DFT results

We ran r2SCAN+rVV10 on one Ne atom in P2O5-SiO2 glass with an atomic ratio Si:P of 8:1 (model composition Si32P4O74) (energetically preferred site in one glass model, centered 2.96 Å from the nearest atom of the unperturbed network, closest approach Ne–O at 2.97 Å, guest at rest) (remark: the glass is a bond-switching model) and found that its atoms-in-molecules (AIM) charge on neon is -0.02 e, its Δr_max of the host atoms is 0.02 Å and its strain energy stored in the glass is 0.00 eV.
When one Ne atom in non-crystalline Nb2O5 (at the TS, bottleneck of one cell, ring = 5 Nb + 5 O, d(bottleneck center–nearest atom) = 2.13 Å in the unperturbed host, guest–host d_min = 2.33 Å for Ne···O) is calculated with r2SCAN+rVV10 (remark: a learned potential made the glass), the atoms-in-molecules (AIM) charge on neon is -0.04 e, the Δr_max of the host atoms is 0.24 Å and the strain energy stored in the glass is 0.15 eV.